Relaxed structures from a DFT study of P on Ga's site at the Ga core of the 90° Shockley partial in GaAs (F-43m)

They can include metastable forms and reference structures, such as a clean host or a free molecule. Learned potentials proposed many of the starting structures, and made any amorphous part.

The defect in the dipole's cell (As288Ga287P, charge +1, net moment 1 μB), relaxed in r2SCAN:
576
Lattice="19.6274 -19.6999 0.0151 21.968 19.6999 -0.0305 0 0 16.0337" pbc="T T T"
As 20.42 -16.826 0.019
Ga 22.694 -15.982 0.036
As 15.673 -13.536 0.021
As 22.613 -13.534 0.013
Ga 17.989 -12.71 0.022
As 10.981 -10.259 0.029
As 17.964 -10.25 0.013
Ga 20.282 -9.431 0.01
As 20.321 -6.975 0.007
Ga 22.64 -6.157 0
Ga 29.485 -6.229 0.01
Ga 8.593 -6.126 0.018
Ga 15.705 -6.142 0.002
As 29.519 -3.789 -0.006
As 36.208 -3.764 0.008
As 8.506 -3.653 0.021
As 22.761 -3.697 -0.004
Ga 3.816 -2.866 0.024
Ga 18.195 -2.867 -0.001
As 18.528 -0.422 -0.004
Ga 1.129 0.42 0.013
As 35.435 2.815 0.016
As 7.631 2.902 0.019
As 21.144 2.87 -0.008
As 14.362 2.998 -0.004
Ga 23.478 3.704 -0.012
Ga 37.738 3.703 0.004
Ga 16.649 3.758 -0.002
As 30.602 6.098 0.027
As 16.713 6.19 0.003
As 23.585 6.161 -0.005
Ga 32.94 6.946 0.01
Ga 19.009 6.998 -0.005
Ga 25.917 6.97 -0.001
As 19.025 9.444 0
As 25.95 9.435 -0.001
Ga 14.434 10.22 0.022
Ga 21.324 10.269 -0.007
Ga 28.275 10.253 0.01
As 21.284 12.724 -0.008
As 28.248 12.724 -0.001
Ga 16.678 13.495 -0.003
Ga 23.587 13.545 -0.009
As 23.482 16.003 -0.018
Ga 18.835 16.808 -0.009
As 3.5 -0.408 0.057
Ga 7.918 0.447 0.059
Ga 30.594 3.609 0.073
As 14.4 12.654 0.06
Ga 31.805 -3.01 0.163
Ga 13.899 0.615 0.265
As 32.291 -0.659 0.568
Ga 11.657 0.623 1.299
Ga 12.178 -6.058 1.946
As 12.245 -3.57 1.858
As 28.75 -0.482 1.944
As 34.684 -0.525 1.909
Ga 24.327 0.42 1.926
As 10.973 2.933 1.903
As 16.975 -16.822 2.026
Ga 19.27 -15.987 2.028
As 19.166 -13.534 2.019
As 26.046 -13.5 1.996
Ga 14.465 -12.75 2.027
Ga 21.465 -12.709 2.018
As 14.464 -10.264 2.016
As 21.435 -10.258 2.01
As 28.31 -10.253 1.987
Ga 30.622 -9.498 1.999
Ga 9.815 -9.394 2.032
Ga 16.797 -9.433 2.019
Ga 23.738 -9.442 2.005
As 30.612 -7.076 1.999
As 16.839 -6.964 2.021
As 23.766 -6.991 2.002
As 9.827 -6.894 2.02
Ga 19.176 -6.151 2.013
Ga 26.069 -6.181 1.995
As 5.025 -3.674 2.034
As 19.305 -3.691 2.015
As 26.156 -3.727 1.992
Ga 21.645 -2.862 1.999
Ga 28.46 -2.939 1.996
Ga 35.106 -2.923 2.024
Ga 14.692 -2.808 1.978
As 21.968 -0.413 1.98
Ga 17.503 0.417 2.027
Ga 39.292 0.423 1.984
As 4.226 2.876 2.011
As 17.719 2.872 2.001
As 24.639 2.868 1.982
Ga 34.164 3.55 2.028
Ga 20.025 3.702 1.999
Ga 27.015 3.66 1.99
Ga 6.469 3.768 1.997
Ga 13.218 3.83 1.972
As 27.09 6.133 1.996
As 34.101 6.062 2.007
As 13.276 6.244 2.001
As 20.13 6.157 1.999
Ga 29.439 6.935 2.037
Ga 8.703 7.023 1.953
Ga 15.582 6.996 2.008
Ga 22.44 6.987 1.999
As 15.585 9.429 2.02
As 22.474 9.446 2
As 29.463 9.428 2.015
Ga 17.874 10.254 2.005
Ga 24.788 10.268 2.001
As 17.832 12.7 2.004
As 24.761 12.73 1.999
Ga 20.118 13.531 1.998
Ga 27.077 13.561 2.007
As 20.009 15.982 1.988
Ga 22.287 16.818 1.986
As 21.994 19.276 1.982
Ga 32.891 -6.261 2.101
Ga 7.339 -2.8 2.072
As 15.211 -0.399 2.057
Ga 4.648 0.435 2.071
As 31.713 2.748 2.117
As 32.86 -3.834 2.186
As 7.027 -0.342 2.189
Ga 31.022 0.36 2.36
As 11.752 -0.364 3.623
Ga 11.185 -2.752 3.913
Ga 27.632 0.396 3.903
Ga 35.831 0.402 3.888
Ga 9.855 3.811 3.931
As 9.852 6.238 3.941
As 20.431 -16.824 4.03
Ga 22.713 -15.987 4.031
As 15.681 -13.538 4.024
As 22.614 -13.54 4.02
Ga 17.997 -12.713 4.022
Ga 24.902 -12.715 4.015
As 10.978 -10.261 4.031
As 17.971 -10.255 4.018
As 24.867 -10.274 4.01
Ga 27.161 -9.472 3.995
Ga 13.301 -9.39 4.009
Ga 20.287 -9.436 4.014
As 20.325 -6.981 4.012
As 27.16 -7.044 4
As 13.322 -6.898 3.986
Ga 29.47 -6.328 4
Ga 22.641 -6.162 4.007
Ga 15.679 -6.11 4.021
Ga 8.669 -6.007 4.032
As 29.466 -3.917 3.984
As 22.757 -3.706 4.002
As 36.243 -3.75 4.022
As 15.777 -3.643 4.029
As 8.697 -3.493 4.037
Ga 3.782 -2.882 4.026
Ga 25.071 -2.882 3.994
Ga 18.162 -2.847 4.015
As 3.457 -0.423 4.023
As 25.332 -0.428 3.974
As 38.195 -0.425 3.984
Ga 1.135 0.423 4.007
Ga 14.053 0.403 4.04
Ga 20.869 0.421 4.016
As 28.149 2.82 4.017
As 35.436 2.846 4.02
As 14.29 2.873 3.954
As 21.155 2.872 3.999
As 7.574 2.994 4.002
Ga 16.587 3.692 3.998
Ga 23.49 3.701 3.99
Ga 37.75 3.703 3.995
As 16.686 6.144 4.008
As 23.597 6.163 3.997
Ga 32.939 6.94 4.011
Ga 12.144 7.027 4.002
Ga 18.987 6.969 4.002
Ga 25.929 6.983 3.997
As 12.135 9.45 4.005
As 19.013 9.42 4.004
As 25.97 9.455 4
Ga 14.444 10.214 4.029
Ga 21.311 10.253 4.004
Ga 28.3 10.294 4.01
As 21.273 12.708 4.002
As 28.306 12.782 4.003
Ga 16.693 13.505 4.016
Ga 23.572 13.53 4
As 23.458 15.985 3.994
Ga 18.868 16.821 3.997
As 18.518 -0.405 4.071
Ga 30.58 3.59 4.112
As 30.598 6.086 4.066
As 14.425 12.641 4.061
Ga 31.683 -3.039 4.197
Ga 8.069 0.608 4.304
As 31.175 -0.637 4.708
Ga 10.313 0.606 5.316
As 28.871 -0.622 5.743
As 34.831 -0.464 5.924
As 10.948 2.924 5.902
As 16.963 -16.823 6.036
Ga 19.263 -15.99 6.033
As 19.161 -13.535 6.03
As 26.048 -13.502 6.03
Ga 14.505 -12.702 6.024
Ga 21.463 -12.713 6.024
As 21.431 -10.262 6.021
As 28.313 -10.254 5.997
As 14.482 -10.232 6.01
Ga 23.736 -9.45 6.017
Ga 30.616 -9.473 6.023
Ga 9.814 -9.396 6.034
Ga 16.812 -9.422 6.018
As 16.852 -6.962 6.011
As 23.76 -7.001 6.015
As 30.61 -7.048 6.027
As 9.826 -6.898 6.034
Ga 26.064 -6.203 6.007
Ga 12.173 -6.055 6.009
Ga 19.185 -6.15 6.013
As 26.134 -3.758 6.003
As 5.001 -3.704 6.02
As 19.312 -3.695 6.008
As 12.23 -3.565 6.002
Ga 28.437 -3.023 5.969
Ga 21.65 -2.867 6.006
Ga 35.093 -2.927 6.013
Ga 7.301 -2.818 6.021
As 21.971 -0.419 6.016
Ga 24.29 0.435 5.993
Ga 39.318 0.426 5.979
As 4.226 2.883 6.021
As 17.698 2.868 6.007
As 24.619 2.88 6.003
Ga 13.241 3.723 5.965
Ga 20.019 3.691 6
Ga 26.979 3.694 5.992
Ga 34.246 3.687 6.038
Ga 6.484 3.764 6.016
As 20.125 6.15 6.006
As 13.264 6.167 5.987
As 27.078 6.157 6.009
As 34.154 6.152 6.016
Ga 8.71 7.013 5.957
Ga 15.563 6.97 6.011
Ga 22.438 6.976 6.001
Ga 29.424 6.963 6.041
As 15.578 9.409 6.029
As 22.47 9.435 6.006
As 29.457 9.446 6.021
Ga 17.874 10.231 6.009
Ga 24.785 10.253 6.005
As 17.842 12.675 6.008
As 24.752 12.714 6.003
Ga 20.122 13.529 6.009
Ga 27.065 13.539 5.999
As 20.018 15.983 6.004
Ga 22.298 16.822 6.005
As 22.032 19.285 6.002
Ga 32.907 -6.275 6.078
As 32.876 -3.845 6.141
Ga 14.643 -2.782 6.054
As 6.748 -0.406 6.135
Ga 4.472 0.425 6.061
Ga 17.327 0.425 6.066
As 31.918 2.814 6.133
As 14.93 -0.332 6.188
Ga 32.584 0.428 6.401
As 10.211 -0.395 7.626
Ga 10.828 -2.786 7.915
As 25.495 -0.423 7.927
Ga 27.891 0.411 7.868
Ga 35.932 0.382 7.904
Ga 9.884 3.796 7.91
As 20.423 -16.822 8.042
Ga 22.699 -15.979 8.019
As 15.675 -13.53 8.034
As 22.619 -13.53 8.03
Ga 17.992 -12.706 8.032
Ga 24.908 -12.699 8.029
As 10.98 -10.254 8.04
As 24.885 -10.254 8.026
As 17.966 -10.246 8.028
Ga 13.311 -9.418 8.019
Ga 20.283 -9.429 8.023
Ga 27.184 -9.439 8.003
As 20.322 -6.972 8.022
As 27.205 -6.995 8.012
As 13.353 -6.941 7.992
Ga 22.642 -6.154 8.017
Ga 29.51 -6.202 8.026
Ga 8.595 -6.12 8.042
Ga 15.703 -6.141 8.019
As 36.23 -3.789 8.007
As 15.831 -3.683 8.009
As 22.763 -3.695 8.012
As 29.567 -3.747 8.013
As 8.51 -3.65 8.041
Ga 3.817 -2.871 8.037
Ga 18.19 -2.865 8.016
Ga 25.084 -2.865 7.999
As 18.517 -0.42 8.021
As 38.237 -0.435 7.986
Ga 20.844 0.423 8.002
As 35.445 2.823 8.03
As 7.645 2.887 7.992
As 21.14 2.871 8.01
As 28.187 2.852 7.971
As 14.367 3.002 8.001
Ga 23.475 3.706 8.006
Ga 37.751 3.711 8.017
Ga 16.652 3.758 8.012
As 30.602 6.1 8.04
As 9.848 6.218 7.954
As 16.714 6.191 8.017
As 23.583 6.162 8.012
Ga 12.149 6.992 7.985
Ga 19.01 6.997 8.012
Ga 25.915 6.972 8.016
Ga 32.938 6.953 8.018
As 12.139 9.417 7.997
As 19.026 9.443 8.018
As 25.949 9.436 8.015
Ga 14.437 10.214 8.034
Ga 21.325 10.265 8.012
Ga 28.274 10.255 8.027
As 21.286 12.719 8.014
As 28.249 12.725 8.013
Ga 16.692 13.473 8.007
Ga 23.587 13.54 8.011
As 23.483 15.997 8.01
Ga 18.853 16.8 8.006
As 3.476 -0.416 8.111
Ga 1.128 0.425 8.072
Ga 7.955 0.43 8.087
Ga 30.595 3.61 8.082
As 14.408 12.649 8.072
Ga 31.882 -3.017 8.203
Ga 13.914 0.621 8.277
As 32.441 -0.627 8.698
Ga 11.659 0.63 9.274
As 34.714 -0.614 9.78
As 12.249 -3.571 9.869
As 28.774 -0.477 9.934
Ga 24.325 0.423 9.941
As 10.988 2.937 9.884
As 16.975 -16.817 10.044
Ga 19.27 -15.978 10.042
As 19.16 -13.528 10.036
As 26.059 -13.545 10.031
Ga 14.465 -12.747 10.039
Ga 21.459 -12.703 10.026
As 14.464 -10.263 10.03
As 21.434 -10.253 10.025
As 28.306 -10.267 10.004
Ga 30.618 -9.512 10.012
Ga 9.818 -9.402 10.048
Ga 16.797 -9.433 10.034
Ga 23.739 -9.437 10.023
As 30.606 -7.088 10.017
As 16.839 -6.965 10.036
As 23.769 -6.986 10.019
As 9.835 -6.906 10.033
Ga 19.176 -6.151 10.028
Ga 26.074 -6.176 10.011
Ga 12.184 -6.06 9.966
As 19.304 -3.692 10.03
As 26.165 -3.721 10.003
Ga 35.106 -3.032 10.027
Ga 21.643 -2.86 10.012
Ga 28.471 -2.935 10.011
Ga 14.694 -2.816 9.996
As 21.966 -0.412 9.997
Ga 39.26 0.428 10.012
As 4.204 2.897 10.027
As 17.716 2.872 10.019
As 24.637 2.87 9.998
Ga 34.151 3.565 10.029
Ga 6.47 3.709 9.951
Ga 20.024 3.703 10.019
Ga 27.014 3.661 10.005
Ga 13.233 3.835 9.976
As 27.09 6.134 10.013
As 34.098 6.07 10.016
As 13.276 6.246 10.011
As 20.13 6.158 10.018
Ga 8.706 7.007 9.955
Ga 15.585 6.994 10.022
Ga 22.441 6.989 10.018
As 15.584 9.425 10.036
As 22.477 9.448 10.019
As 29.463 9.428 10.029
Ga 17.875 10.249 10.024
Ga 24.794 10.272 10.019
As 17.831 12.694 10.027
As 24.77 12.738 10.018
Ga 20.117 13.525 10.018
Ga 27.09 13.569 10.021
As 20.004 15.977 10.014
Ga 22.282 16.816 10.008
As 21.953 19.273 10.014
Ga 32.893 -6.306 10.119
As 5.04 -3.651 10.054
Ga 7.38 -2.834 10.12
As 15.191 -0.402 10.088
Ga 17.491 0.417 10.057
Ga 4.576 0.47 10.118
As 31.704 2.765 10.136
Ga 29.438 6.937 10.05
As 32.855 -3.879 10.229
As 7.011 -0.314 10.281
Ga 31.027 0.381 10.412
As 11.692 -0.365 11.62
Ga 11.207 -2.771 11.933
Ga 27.648 0.391 11.908
Ga 35.677 0.402 11.947
Ga 9.901 3.78 11.907
As 20.423 -16.817 12.047
Ga 22.696 -15.959 12.045
As 15.668 -13.545 12.04
As 22.603 -13.522 12.036
Ga 17.987 -12.717 12.038
Ga 24.899 -12.725 12.026
As 10.981 -10.267 12.047
As 17.965 -10.258 12.034
As 24.866 -10.283 12.024
Ga 27.159 -9.48 12.011
Ga 13.303 -9.396 12.027
Ga 20.282 -9.438 12.03
As 27.156 -7.05 12.015
As 20.324 -6.983 12.026
As 13.328 -6.904 12.003
Ga 29.466 -6.337 12.019
Ga 22.638 -6.158 12.02
Ga 8.679 -6.052 12.049
Ga 15.684 -6.114 12.04
As 29.456 -3.925 12
As 22.756 -3.703 12.013
As 15.783 -3.647 12.047
Ga 3.782 -2.882 12.044
Ga 25.071 -2.88 12.003
Ga 18.166 -2.85 12.033
As 3.406 -0.428 12.043
As 25.343 -0.427 11.98
As 38.07 -0.432 11.957
Ga 1.086 0.429 12.029
Ga 20.872 0.421 12.035
As 28.149 2.82 12.031
As 7.588 2.939 12.042
As 14.285 2.874 11.967
As 21.156 2.872 12.017
As 35.408 2.851 12.023
Ga 16.591 3.691 12.018
Ga 23.492 3.701 12.008
Ga 37.741 3.696 12.008
As 16.683 6.143 12.026
As 9.832 6.207 11.955
As 23.599 6.163 12.015
Ga 32.939 6.936 12.03
Ga 12.136 7.003 12.015
Ga 18.986 6.968 12.022
Ga 25.931 6.981 12.015
As 12.123 9.428 12.021
As 19.012 9.42 12.025
As 25.972 9.454 12.018
Ga 14.437 10.19 12.048
Ga 21.312 10.253 12.023
Ga 28.302 10.288 12.027
As 21.273 12.709 12.023
As 28.308 12.78 12.02
Ga 16.682 13.489 12.039
Ga 23.574 13.531 12.018
As 23.457 15.986 12.014
Ga 18.841 16.816 12.011
As 36.222 -3.762 12.062
As 8.736 -3.53 12.053
As 18.52 -0.406 12.091
Ga 14.025 0.41 12.065
Ga 30.57 3.608 12.133
As 30.594 6.096 12.08
As 14.418 12.616 12.086
Ga 31.67 -3.05 12.227
P 8.024 0.632 12.279
As 31.143 -0.645 12.702
Ga 10.483 0.615 13.448
As 28.855 -0.637 13.761
As 10.928 2.959 13.934
As 16.947 -16.825 14.049
As 19.149 -13.538 14.047
As 26.051 -13.525 14.031
Ga 14.501 -12.708 14.046
Ga 21.45 -12.713 14.047
As 21.423 -10.263 14.038
As 28.307 -10.269 14.013
As 14.482 -10.238 14.029
Ga 23.728 -9.45 14.027
Ga 30.611 -9.487 14.04
Ga 16.811 -9.426 14.037
As 30.599 -7.063 14.046
As 16.854 -6.966 14.029
As 23.751 -7.002 14.026
Ga 19.187 -6.153 14.03
Ga 26.055 -6.209 14.021
Ga 12.18 -6.069 14.027
As 26.117 -3.764 14.015
As 5.02 -3.673 14.037
As 19.316 -3.698 14.024
As 12.242 -3.574 14.02
Ga 28.418 -3.04 13.986
Ga 21.654 -2.867 14.021
Ga 7.35 -2.844 13.999
As 34.747 -0.464 13.997
As 21.983 -0.42 14.028
As 6.78 -0.343 14.016
Ga 24.304 0.432 14.006
Ga 39.224 0.417 13.982
Ga 4.441 0.471 14.029
As 4.202 2.91 14.036
As 17.698 2.868 14.027
As 24.622 2.878 14.019
Ga 13.263 3.72 13.988
Ga 20.02 3.692 14.019
Ga 26.982 3.689 14.012
As 34.15 6.146 14.035
As 13.255 6.163 14.009
As 20.127 6.151 14.024
As 27.08 6.153 14.027
Ga 8.711 6.999 13.981
Ga 15.561 6.965 14.031
Ga 22.442 6.979 14.019
As 22.476 9.44 14.023
As 29.458 9.443 14.04
Ga 17.868 10.233 14.029
Ga 24.793 10.261 14.022
As 17.832 12.679 14.034
As 24.764 12.727 14.019
Ga 20.113 13.533 14.024
Ga 27.082 13.552 14.02
As 20.001 15.99 14.019
Ga 22.282 16.826 14.016
As 21.963 19.285 14.002
Ga 19.252 -15.992 14.051
Ga 9.82 -9.411 14.054
As 9.834 -6.914 14.055
Ga 32.894 -6.287 14.097
Ga 35.057 -2.922 14.05
Ga 14.655 -2.783 14.073
Ga 17.325 0.425 14.083
As 31.896 2.827 14.142
Ga 6.469 3.74 14.096
Ga 34.227 3.679 14.065
Ga 29.424 6.962 14.063
As 15.573 9.404 14.052
As 32.85 -3.863 14.167
As 14.92 -0.331 14.204
Ga 32.466 0.429 14.428
As 10.174 -0.414 15.667
Ga 10.832 -2.82 15.928
As 25.499 -0.427 15.946
Ga 27.898 0.405 15.896
Ga 24.899 -12.697 16.036
As 24.874 -10.257 16.028
Ga 27.174 -9.452 16.019
Ga 13.313 -9.423 16.038
As 27.184 -7.013 16.026
As 13.356 -6.946 16.012
As 15.834 -3.684 16.029
Ga 25.082 -2.868 16.019
As 38.199 -0.433 16.014
Ga 20.854 0.421 16.012
Ga 35.869 0.356 16.015
As 28.188 2.847 15.991
Ga 9.871 3.802 15.976
As 9.845 6.222 15.983
Ga 12.149 6.993 16.013
As 12.137 9.417 16.016
